Calculated properties

crystal & space group & case & functional & remark & result \\
\hline
Ba$_{2}$PdGe & - & film with its surfaces parallel to the (11-20) planes, roughly 9 angstroms thick, using the ordered phase's crystallographic axes, outermost palladium atoms replaced by platinum & r2SCAN & - & work function φ 2.6 eV \\
NbMo$_{5}$PtAg & Pmm2 & - & r2SCAN+SOC & - & DOS within ~0.4 eV of E$_{F}$ 0.953 states/eV per atom \\
WAl$_{3}$ & Pmm2 & Mn incorporated on the W sublattice (Mn$_{W}$), substituted fraction x = 1/8 & r2SCAN & - & lattice parameter along the a axis 2.759 Å; b lattice parameter 4.564 Å; c 4.806 Å; mean dopant-site bond length (CN = 12) 2.773 Å; per-atom volume change ΔV/V$_{0}$ -0.340 % \\
PtAgGa$_{2}$ & Pmc2$_{1}$ & - & SevenNet-l3i5 (machine-learned potential) & - & modulus of rigidity (Hill average) 20.03 GPa; aggregate Young's modulus Y (VRH) 55.91 GPa; highest zone-center phonon frequency of the computed cell 210.4 cm⁻¹; Voigt-Reuss-Hill Poisson ratio ν$_{VRH}$ 0.396; polycrystalline longitudinal elastic wave velocity v$_{l}$ 3.354 km s⁻¹; v$_{t}$ (polycrystal) 1.392 km s⁻¹ \\
ThSi2-type uranium disilicide & - & (100) face, 3.8 Å thick layer & HSE06 & - & computed E$_{g}$ 0.0 eV \\
Sr2RhZn & R3m & - & MACE-MPA-0 (machine-learned potential) & - & lowest zone-centre optic mode frequency (negative when imaginary) 70.22 cm⁻¹ \\
Zr$_{3}$VTe$_{8}$ & R-3m & 2D slab, 1 layer thick & rVV10 & - & heat of formation -0.5 eV per atom \\
As$_{5}$Te$_{7}$I & P1 & neutral I-on-Te antisite defect (I$_{Te}$) (site 3 of 7), 26-atom supercell, elemental reference states & r2SCAN+rVV10 & doubtful: it includes the strain energy of another functional's geometry & formation energy E$_{f}$ 0.1 eV \\
TiOBr & Pmmn & Cl substituting for Br, 1 in 8 & r2SCAN & doubtful: the average over energy may be far from the value at the Fermi level itself, and can even change the other way & DOS within ~0.4 eV of E$_{F}$ 0.473 states/eV per atom \\
Cd$_{4}$GeSiO$_{8}$ & P2/m & neutral Ge interstitial (Ge$_{i}$), 28-atom supercell, elemental reference states & HSE06 & doubtful: it includes the strain energy of another functional's geometry & formation energy E$_{f}$ 5.5 eV \\
BaSc4Ga5 & P4/mmm & - & PBEsol & - & DOS within ~0.4 eV of E$_{F}$ 0.603 states/eV per atom \\
AlGa$_{2}$N$_{3}$ & Cmc2$_{1}$ & - & PBEsol & - & average volume per atom 11 Å³/atom \\
Zr$_{3}$In$_{2}$Al & P4/mmm & - & PBEsol & - & average volume per atom 20 Å³/atom \\
CuGa5Te8 & P-42m & neutral Ga vacancy (site 2 of 2), 28-atom cell, from the pure elements & PBEsol & - & formation energy E$_{f}$ 1.9 eV \\
RhPt$_{5}$Zn$_{6}$ & P2/m & neutral Pt vacancy (V$_{Pt}$) (next to 4 Pt and 8 Zn), calculated in a cell of 24 atoms & r2SCAN & - & average outward displacement of the defect's nearest neighbors -0.048 Å; maximum displacement of a host atom from its unrelaxed position 0.081 Å \\
Zn2WO4 & C2/c & (001) surface, 8.7 Å film & SOGGA & doubtful: the cells may differ in a second way, such as a distortion that only some of them made, so their differences needn't come from the stated change & IP 5.1 eV \\